Simulation summary

The reaction Si-O-H* + GaMe3 → Si-O-GaMe2* + CH4 (next cycle's ligand exchange; following O-H* + SiCl4 → O-SiCl3* + HCl and then O-SiCl3* + H2O → O-SiCl2(OH)* + HCl and then O-SiCl2(OH)* + H2O → O-SiCl(OH)2* + HCl and then O-SiCl(OH)2* + H2O → O-Si(OH)3* + HCl; the grafted Si is bonded to one O of the surface) on α-cristobalite SiO$_2$(101) slab with 4.9 single Si–OH groups per square nanometer of surface (slab area 1.63 nm² per cell) was studied in transition-state theory on HSE06-D3(BJ)//r²SCAN+rVV10 with a ωB97M-V cluster correction (remark: r2SCAN+rVV10 missed its lab check on barriers), where its log_10 k(300 °C) for barrier crossing by the adsorbed reactant (k in s⁻¹) equals 5.8 and its log_10 k(400 °C) for barrier crossing by the adsorbed reactant (k in s⁻¹) equals 6.8.

Within transition-state theory on HSE06-D3(BJ)//r²SCAN+rVV10, the reaction AsH2* → AsH* + H* (decomposition of an adsorbed fragment; the group's H moves to a surface Ge atom that is two bonds from its site, and its As atom bonds to a surface Ge atom that is two bonds from its site) at the two atoms of one dimer (Ge-AsH2 and Ge-H) on otherwise clean Si(001)-2×1, with its top layer of Ge (2.36 nm² cell) (remark: r2SCAN+rVV10 missed its lab check on barriers; a bare dimer is flat rather than buckled in some state; a spin crossing wasn't calculated; a state with two lone dangling bonds may have a lower, spin-polarized form; its electronic state is in doubt) is found to have a common logarithm of the reaction rate constant over the barrier (s⁻¹) at T = 400 °C of 5.9, a common logarithm of the reaction rate constant over the barrier (s⁻¹) at T = 600 °C of 7.5, a common logarithm of the reaction rate constant over the barrier (s⁻¹) at T = 800 °C of 8.5 and a common logarithm of the reaction rate constant over the barrier (s⁻¹) at T = 1000 °C of 9.2.

Within transition-state theory on r²SCAN+rVV10, the reaction CH2* → CH* + H* (decomposition of an adsorbed fragment; the group's H moves to a surface Si atom that is two bonds from its site) bridging the two atoms of one dimer (Si and Si) on otherwise clean Si(001)-2×1 (2.36 nm² cell) (remark: this method missed its lab check on barriers) is found to have a common logarithm of the reaction rate constant over the barrier (s⁻¹) at T = 400 °C of -1.9, a common logarithm of the reaction rate constant over the barrier (s⁻¹) at T = 600 °C of 1.6, a common logarithm of the reaction rate constant over the barrier (s⁻¹) at T = 800 °C of 3.8 and a common logarithm of the reaction rate constant over the barrier (s⁻¹) at T = 1000 °C of 5.3.

Within transition-state theory on HSE06-D3(BJ)//r²SCAN+rVV10, the reaction PH* → P* + H* (decomposition of an adsorbed fragment; the group's H moves to a surface Ge atom that is two bonds from its site) bridging the two atoms of one dimer (Ge and Ge) on otherwise clean Ge(001)-2×1 (2.56 nm² cell) (remark: r2SCAN+rVV10 missed its lab check on barriers; other bonds change too; the surface rearranged as it relaxed) is found to have a common logarithm of the reaction rate constant over the barrier (s⁻¹) at T = 300 °C of 2.0, a common logarithm of the reaction rate constant over the barrier (s⁻¹) at T = 400 °C of 3.7 and a common logarithm of the reaction rate constant over the barrier (s⁻¹) at T = 500 °C of 4.9.

The reaction O-H* + AlMe3 → O-AlMe2* + CH4 (first ligand exchange) on hydroxylated wurtzite ZnO(10-10), with 3.0 terminal OH, 3.0 bridging OH and 3.0 H2O per nm² (1.34 nm² cell) was studied in transition-state theory on r²SCAN+rVV10 (remark: this method missed its lab check on barriers), where its base-10 logarithm of the rate constant (s⁻¹) at 100 °C, with the adsorbed state as the initial state equals 7.1, its base-10 logarithm of the rate constant (s⁻¹) at 200 °C, with the adsorbed state as the initial state equals 8.4, its base-10 logarithm of the rate constant (s⁻¹) at 300 °C, with the adsorbed state as the initial state equals 9.3 and its base-10 logarithm of the rate constant (s⁻¹) at 400 °C, with the adsorbed state as the initial state equals 9.9.

Within transition-state theory on r²SCAN+rVV10, the etch step HF(g) → F (on 1 In) + H (on 1 P) (HF splitting its H-F bond, starting over In and P) on adsorbate-free InP(110) (supercell cross-section 1.47 nm²) (remark: not checked against measurements) is found to have a log10 of the forward rate constant (s⁻¹) at 25 °C, starting from the adsorbed reactant of 9.9, a log10 of the forward rate constant (s⁻¹) at 250 °C, starting from the adsorbed reactant of 10.9 and a log10 of the forward rate constant (s⁻¹) at 600 °C, starting from the adsorbed reactant of 11.4.

The reaction N-Zr(NH2)2(NMe2)* + NH3 → N-Zr(NH2)3* + HNMe2 (co-reactant's ligand exchange; following N-H* + Zr(NMe2)4 → N-Zr(NMe2)3* + HNMe2 and then N-Zr(NMe2)3* + NH3 → N-Zr(NH2)(NMe2)2* + HNMe2 and then N-Zr(NH2)(NMe2)2* + NH3 → N-Zr(NH2)2(NMe2)* + HNMe2; the grafted Zr is bonded to one N, one NH and one NH2 of the surface) on β-Si$_3$N$_4$(0001) with NH$_2$ at 6.0 × 10¹⁴ cm⁻² and NH at 6.0 × 10¹⁴ cm⁻² (slab area 1.50 nm² per cell) was studied in transition-state theory on RPBE//r²SCAN+rVV10 (remark: r2SCAN+rVV10 missed its lab check on barriers), where its log_10 k(300 °C) for barrier crossing by the adsorbed reactant (k in s⁻¹) equals 3.7 and its log_10 k(400 °C) for barrier crossing by the adsorbed reactant (k in s⁻¹) equals 5.0.

The reaction BH2* → BH* + H* (decomposition of an adsorbed fragment; the group's H moves to a surface Si atom that is two bonds from its site) at two neighbouring atoms of a step's edge (Si-BH2 and bare Si) on bilayer-stepped 4H-SiC(000-1), otherwise H-saturated (periodic surface cell, 2.62 nm²) was studied in transition-state theory on RPBE//r²SCAN+rVV10 (remark: r2SCAN+rVV10 missed its lab check on barriers; a higher saddle may lie on the way), where its common logarithm of the reaction rate constant over the barrier (s⁻¹) at T = 1100 °C equals 9.9, its common logarithm of the reaction rate constant over the barrier (s⁻¹) at T = 1350 °C equals 10.3 and its common logarithm of the reaction rate constant over the barrier (s⁻¹) at T = 1600 °C equals 10.6.

The reaction H* + H* → H2(g) (recombinative desorption) at two bonded surface atoms (Ga-H and Bi-H) on otherwise bare GaAs(110) (periodic surface cell, 1.35 nm²) was studied in transition-state theory on ωB97M-V//r²SCAN+rVV10 (remark: r2SCAN+rVV10 missed its lab check on barriers), where its common logarithm of the reaction rate constant over the barrier (s⁻¹) at T = 400 °C equals 6.0, its common logarithm of the reaction rate constant over the barrier (s⁻¹) at T = 550 °C equals 7.3 and its common logarithm of the reaction rate constant over the barrier (s⁻¹) at T = 700 °C equals 8.1.

The reaction GaCl3(g) → GaCl2* + Cl* (dissociative adsorption; GaCl2 goes to the P atom and Cl to the Ga atom) at two bonded surface atoms (bare Ga and bare P) on clean (110) GaP (slab area 1.25 nm² per cell) was studied in transition-state theory on rev-vdW-DF2//r²SCAN+rVV10 (remark: r2SCAN+rVV10 missed its lab check on barriers), where its log_10 k(400 °C) for barrier crossing by the adsorbed reactant (k in s⁻¹) equals 7.4, its log_10 k(550 °C) for barrier crossing by the adsorbed reactant (k in s⁻¹) equals 8.5 and its log_10 k(700 °C) for barrier crossing by the adsorbed reactant (k in s⁻¹) equals 9.2.

Within transition-state theory on HSE06-D3(BJ)//r²SCAN+rVV10, the reaction I* + H* → HI(g) (recombinative desorption) at an adatom and the nearest rest atom (Ge-I and Sn-H) on Ge(111)-2×2 adatom surface, otherwise clean (periodic surface cell, 1.66 nm²) (remark: r2SCAN+rVV10 missed its lab check on barriers; the products lie above the transition state; the saddle may be that of another motion) is found to have a common logarithm of the reaction rate constant over the barrier (s⁻¹) at T = 300 °C of 4.1, a common logarithm of the reaction rate constant over the barrier (s⁻¹) at T = 400 °C of 5.4 and a common logarithm of the reaction rate constant over the barrier (s⁻¹) at T = 500 °C of 6.5.

Within transition-state theory on RPBE//r²SCAN+rVV10, the etch step *TaO + *Cl → TaOCl(g) (the Ta is an adatom, and takes Cl from the terrace) on Ta(110) with its terrace covered by 4.9 Cl per nm² (1.23 nm^2 surface supercell) (remark: not checked against measurements; a higher saddle may lie on the way; its electronic state is in doubt; other bonds change too; the products lie above the transition state) is found to have a log10(k [s⁻¹]) of the activated step at 25 °C of 9.4, a log10(k [s⁻¹]) of the activated step at 250 °C of 10.7 and a log10(k [s⁻¹]) of the activated step at 600 °C of 11.4.

Within transition-state theory on r²SCAN+rVV10, the reaction OH* + EtOH → OEt* + H2O (surface group's replacement) on hydroxylated (010) surface of β-Ga$_2$O$_3$ with terminal and bridging OH densities of 5.8 and 5.8 nm⁻², respectively (periodic surface cell, 1.37 nm²) (remark: not checked against measurements; the barrier may be largely the molecule's release from another site; the products lie above the transition state) is found to have a base-10 logarithm of the rate constant (s⁻¹) at 400 °C, with the adsorbed state as the initial state of 8.1.

The etch step *GaF2 + HF(g) → *GaF2-F + H (on 1 As), where F is shared with Ga (HF splitting its H-F bond; once the site has reacted with 2 HF) on adsorbate-free GaAs(110) (supercell cross-section 1.35 nm²) was studied in transition-state theory on rev-vdW-DF2//r²SCAN+rVV10 (remark: not checked against measurements; a barrierless path may exist; the molecule first splits at other atoms), where its log₁₀(k / 1 s⁻¹), barrier crossing from an intermediate, T = 25 °C equals 4.7, its log₁₀(k / 1 s⁻¹), barrier crossing from an intermediate, T = 250 °C equals 7.9 and its log₁₀(k / 1 s⁻¹), barrier crossing from an intermediate, T = 600 °C equals 9.6.

The reaction SiH3* → SiH2* + H* (further dissociation; following SiH3(NiPr2) → SiH3* + NiPr2*; the grafted Si is bonded to one O of the surface) on pristine α-Al$_2$O$_3$(0001) (periodic surface cell, 1.37 nm²) was studied in transition-state theory on r²SCAN+rVV10 (remark: not checked against measurements), where its common logarithm of the reaction rate constant over the barrier (s⁻¹) at T = 100 °C equals 8.0, its common logarithm of the reaction rate constant over the barrier (s⁻¹) at T = 200 °C equals 8.9, its common logarithm of the reaction rate constant over the barrier (s⁻¹) at T = 300 °C equals 9.4 and its common logarithm of the reaction rate constant over the barrier (s⁻¹) at T = 400 °C equals 9.8.

The reaction Sb (adatom) + As (top layer) → Sb (top layer) + As (adatom) (an adatom's exchange into the top layer) on clean InAs (110) facet (periodic surface cell, 1.57 nm²) was studied in transition-state theory on r²SCAN+rVV10 (remark: not checked against measurements), where its common logarithm of the reaction rate constant over the barrier (s⁻¹) at T = 400 °C equals 6.7, its common logarithm of the reaction rate constant over the barrier (s⁻¹) at T = 550 °C equals 7.8 and its common logarithm of the reaction rate constant over the barrier (s⁻¹) at T = 700 °C equals 8.5.

Within transition-state theory on rev-vdW-DF2//r²SCAN+rVV10, the reaction NH3 → NH2* + H* (dissociative adsorption) on W(110), with half a layer of O in threefold hollows (2×1) (1.13 nm² cell) (remark: r2SCAN+rVV10 missed its lab check on barriers) is found to have a base-10 logarithm of the rate constant (s⁻¹) at 400 °C, with the adsorbed state as the initial state of 5.6.

Within transition-state theory on RPBE//r²SCAN+rVV10, the reaction O-ZrCl3* + H2O → O-ZrCl2(OH)* + HCl (co-reactant's ligand exchange; following O-H* + ZrCl4 → O-ZrCl3* + HCl; the grafted Zr is bonded to one O and one OH of the surface) on amorphous HfO2 with 6.7 OH per nm² (1.19 nm² cell) (remark: r2SCAN+rVV10 missed its lab check on barriers; a higher saddle may lie on the way; one patch of a glass that a learned potential made; the barrier may be largely the molecule's release from another site; the saddle may be that of another motion) is found to have a log_10 k(400 °C) for barrier crossing by the adsorbed reactant (k in s⁻¹) of 9.7.

The ligand transfer F* + Si(CH3)4 → CH3* + SiF(CH3)3, which hands CH3 to the added Zr atom (originally bonded to 6 F) on β-ZrF$_4$(100) carrying one extra ZrF$_4$ formula unit (1.54 nm^2 surface supercell) was studied in transition-state theory on ωB97M-V//r²SCAN+rVV10 (remark: r2SCAN+rVV10 missed its lab check on barriers; a lower path may exist), where its base-10 logarithm of the forward rate constant in s⁻¹ at 150 °C, with the adsorbed state as the initial state equals -7.1, its base-10 logarithm of the forward rate constant in s⁻¹ at 250 °C, with the adsorbed state as the initial state equals -3.6 and its base-10 logarithm of the forward rate constant in s⁻¹ at 350 °C, with the adsorbed state as the initial state equals -1.2.

Within transition-state theory on rev-vdW-DF2//r²SCAN+rVV10, the reaction Ti(NMe2)4 → Ti(NMe2)3* + NMe2* (dissociative adsorption) on unpassivated Re(0001) surface (periodic surface cell, 1.05 nm²) (remark: r2SCAN+rVV10 missed its lab check on barriers) is found to have a base-10 logarithm of the rate constant (s⁻¹) at 100 °C, with the adsorbed state as the initial state of 2.8, a base-10 logarithm of the rate constant (s⁻¹) at 200 °C, with the adsorbed state as the initial state of 5.0, a base-10 logarithm of the rate constant (s⁻¹) at 300 °C, with the adsorbed state as the initial state of 6.4 and a base-10 logarithm of the rate constant (s⁻¹) at 400 °C, with the adsorbed state as the initial state of 7.4.

The ligand transfer Cl* + SiI(CH3)3 → I* + SiCl(CH3)3, which hands I to a top Ni atom (originally bonded to 5 Cl) on NiCl2(10-14) (1.44 nm² cell) was studied in transition-state theory on r²SCAN+rVV10 (remark: this method missed its lab check on barriers), where its base-10 logarithm of the forward rate constant in s⁻¹ at 150 °C, with the adsorbed state as the initial state equals -0.3, its base-10 logarithm of the forward rate constant in s⁻¹ at 250 °C, with the adsorbed state as the initial state equals 2.1 and its base-10 logarithm of the forward rate constant in s⁻¹ at 350 °C, with the adsorbed state as the initial state equals 3.8.

Within transition-state theory on rev-vdW-DF2//r²SCAN+rVV10, the etch step (*N)(*O)2Si(NH2) + HF(g) + NH3(g) → (*O)2SiF(NH2) + *NH + NH3(g) (HF breaking the Si-N back bond, with NH3 as the proton's relay) on a-Si$_2$N$_2$O with coverages of 1.7 nm⁻² for NH$_2$, 3.4 nm⁻² for OH and 3.4 nm⁻² for NH (at the Si atom initially bonded to two O (1.63, 1.64 Å) and two N (1.71, 1.72 Å), 1.72 Å bond cleaved, 1.18 nm² surface cell) (remark: r2SCAN+rVV10 missed its lab check on barriers; a higher saddle may lie on the way; a proton is already shared or passed in the adsorbed state; its edge-sharing tetrahedra may be unusually reactive; one patch of a glass that a learned potential made; one site of one small amorphous model; other bonds change too; the surface is metastable, as it has a lower form) is found to have a log10 of the forward rate constant (s⁻¹) at 25 °C, starting from the adsorbed reactant of -8.3, a log10 of the forward rate constant (s⁻¹) at 250 °C, starting from the adsorbed reactant of 1.1 and a log10 of the forward rate constant (s⁻¹) at 600 °C, starting from the adsorbed reactant of 6.2.

The reaction O-SnI3* + H2O → O-SnI2(OH)* + HI (co-reactant's ligand exchange; following O-H* + SnI4 → O-SnI3* + HI; the grafted Sn is bonded to one O and one OH of the surface) on hydroxylated rutile SnO2(110), with 4.7 terminal OH and 4.7 bridging OH per nm² (slab area 1.29 nm² per cell) was studied in transition-state theory on HSE06-D3(BJ)//r²SCAN+rVV10 (remark: r2SCAN+rVV10 missed its lab check on barriers; sensitive to the slab's thickness; the products lie above the transition state; the saddle may be that of another motion), where its log_10 k(300 °C) for barrier crossing by the adsorbed reactant (k in s⁻¹) equals 3.4 and its log_10 k(400 °C) for barrier crossing by the adsorbed reactant (k in s⁻¹) equals 5.0.

The reaction Bi (adatom) + Si (top layer) → Bi (top layer) + Si (adatom) (an adatom's exchange into the top layer) on clean Si(001)-(2×1) (periodic surface cell, 2.36 nm²) was studied in transition-state theory on HSE06-D3(BJ)//r²SCAN+rVV10 (remark: not checked against measurements; its electronic state is in doubt), where its common logarithm of the reaction rate constant over the barrier (s⁻¹) at T = 400 °C equals 4.7, its common logarithm of the reaction rate constant over the barrier (s⁻¹) at T = 600 °C equals 6.6, its common logarithm of the reaction rate constant over the barrier (s⁻¹) at T = 800 °C equals 7.8 and its common logarithm of the reaction rate constant over the barrier (s⁻¹) at T = 1000 °C equals 8.7.